ordered InAl₀.₅Ga₀.₅S₃ (P1)
functional: DFT (PBEsol)
electron effective mass: 0.24 m_e